Calculated properties

When LaYO2I2 in P4mm is calculated with r²SCAN+rVV10, the in-plane (ab) electron effective mass is 0.94 mₑ and the effective electron mass in the c direction is 1.8 mₑ.
We ran r²SCAN+rVV10 on C4H10DyN3O12 in P-1 and found that its electron effective mass along a direction 19° from [11−1] is 20 mₑ.
When NaB12CP in Ima2 is calculated with r²SCAN, the effective electron mass in the c direction is 0.43 mₑ, the conduction-band effective mass along b is 0.45 mₑ and the effective electron mass in the a direction is 0.63 mₑ.
We ran r²SCAN on SrSnTeO6 in P312 and found that its in-plane (ab) electron effective mass is 0.41 mₑ and its effective electron mass in the c direction is 0.57 mₑ.
We ran r²SCAN+rVV10 on Lu2NBr3 in C2/m and found that its conduction-band effective mass along b is 0.68 mₑ, its m_e* (17° from [100]) is 1.4 mₑ and its electron effective mass in a direction tilted 17 degrees from the perpendicular to the ab plane is 4.4 mₑ.
We ran r²SCAN+rVV10 on MgZnSe2 in I-42d and found that its in-plane (ab) electron effective mass is 0.18 mₑ and its effective electron mass in the c direction is 0.18 mₑ.
When Ca(HF2)F in Cmce is calculated with r²SCAN, the effective electron mass in the a direction is 0.56 mₑ, the conduction-band effective mass along b is 0.60 mₑ and the effective electron mass in the c direction is 0.63 mₑ.
We ran r²SCAN on KFeNp2S4 in Cmcm and found that its effective electron mass in the a direction is 0.20 mₑ and its effective electron mass in the c direction is 2.3 mₑ.
We ran r²SCAN+rVV10 on CsLiCl2 in P4/nmm and found that its in-plane (ab) electron effective mass is 0.42 mₑ and its effective electron mass in the c direction is 0.48 mₑ.
When GaBF4 in Pnma is calculated with r²SCAN, the conduction-band effective mass along b is 0.82 mₑ, the effective electron mass in the c direction is 0.96 mₑ and the effective electron mass in the a direction is 1.0 mₑ.
When BaSn2O3 in C2 is calculated with r²SCAN, the conduction-band effective mass along b is 0.73 mₑ, the electron effective mass at 15° from the c axis is 0.83 mₑ and the m_n* at 15° to the bc-plane normal is 2.1 mₑ.
When C6H8N2O6 in C2/c is calculated with r²SCAN+rVV10, the conduction-band effective mass along b is 3.8 mₑ, the m_n* at 5° to the bc-plane normal is 6.3 mₑ and the electron effective mass at 5° from the c axis is 7.1 mₑ.
We ran r²SCAN+rVV10 on Tl2SnGeCl6 in Cm and found that its m_e* (20° from [100]) is 0.66 mₑ, its electron effective mass in a direction tilted 20 degrees from the perpendicular to the ab plane is 1.7 mₑ and its conduction-band effective mass along b is 2.4 mₑ.
When Ti3SeCl7 in P3 is calculated with r²SCAN+U+rVV10, the in-plane (ab) electron effective mass is 11 mₑ.
We ran r²SCAN+U+rVV10 on BaCoBr4 in I41/amd and found that its in-plane (ab) electron effective mass is 11 mₑ and its effective electron mass in the c direction is 36 mₑ.
When Li2CuSbS4 in I-42m is calculated with r²SCAN, the in-plane (ab) electron effective mass is 0.44 mₑ and the effective electron mass in the c direction is 0.76 mₑ.
When NbSe2I2 in C2/m is calculated with r²SCAN+rVV10, the m_e* (6° from [100]) is 0.74 mₑ, the conduction-band effective mass along b is 1.9 mₑ and the electron effective mass in a direction tilted 6 degrees from the perpendicular to the ab plane is 5.4 mₑ.
When CaMo(PO4)2 in C2/m is calculated with r²SCAN+U, the effective electron mass in the a direction is 7.6 mₑ and the conduction-band effective mass along b is 17 mₑ.
We ran r²SCAN on PbNp(PO4)2 in R-3 and found that its in-plane (ab) electron effective mass is 36 mₑ and its effective electron mass in the c direction is 10 mₑ.
We ran r²SCAN+rVV10 on KCaInCl6 in P-31c and found that its in-plane (ab) electron effective mass is 1.0 mₑ and its effective electron mass in the c direction is 1.6 mₑ.
We ran r²SCAN+rVV10 on KC2O4N5·2H2O in P1 and found that its electron effective mass at 3° from the b axis is 2.2 mₑ, its electron effective mass along a direction 31° from [10−1] is 29 mₑ and its electron effective mass along a direction 13° from [101] is 30 mₑ.
When Na3PaNp3S8 in R-3m is calculated with r²SCAN, the in-plane (ab) electron effective mass is 2.3 mₑ and the effective electron mass in the c direction is 1.3 mₑ.
We ran r²SCAN on AmOF in R-3m and found that its in-plane (ab) electron effective mass is 7.7 mₑ.
When CsNaGeF6 in Pbcm is calculated with r²SCAN, the effective electron mass in the c direction is 0.58 mₑ, the effective electron mass in the a direction is 0.61 mₑ and the conduction-band effective mass along b is 0.63 mₑ.
When K3Sr2PaO6 in C2/m is calculated with r²SCAN, the conduction-band effective mass along b is 13 mₑ, the m_n* at 2° to the bc-plane normal is 17 mₑ and the electron effective mass at 2° from the c axis is 19 mₑ.
When NaAlI4 in Pnma is calculated with r²SCAN+rVV10, the conduction-band effective mass along b is 0.42 mₑ, the effective electron mass in the c direction is 3.0 mₑ and the effective electron mass in the a direction is 4.2 mₑ.
When KAgCr2O7 in Pnma is calculated with r²SCAN, the conduction-band effective mass along b is 1.7 mₑ.
We ran r²SCAN on LiCa2AtO6 in R-3 and found that its in-plane (ab) electron effective mass is 1.4 mₑ and its effective electron mass in the c direction is 0.64 mₑ.
We ran r²SCAN+U on Li3CoMn2O6 in C2 and found that its m_e* (7° from [100]) is 4.6 mₑ, its electron effective mass in a direction tilted 7 degrees from the perpendicular to the ab plane is 22 mₑ and its conduction-band effective mass along b is 30 mₑ.
When Hf2Ni2GaBi in I-42d is calculated with r²SCAN, the in-plane (ab) electron effective mass is 0.46 mₑ and the effective electron mass in the c direction is 1.4 mₑ.
When RaSbO2I in Cmcm is calculated with r²SCAN+rVV10, the effective electron mass in the c direction is 0.57 mₑ, the effective electron mass in the a direction is 0.82 mₑ and the conduction-band effective mass along b is 0.90 mₑ.
When Rb2PbZrSe4 in P2/m is calculated with r²SCAN+rVV10, the conduction-band effective mass along b is 0.29 mₑ, the electron effective mass along a direction 2° from [101] is 1.4 mₑ and the electron effective mass along a direction 7° from [10−1] is 14 mₑ.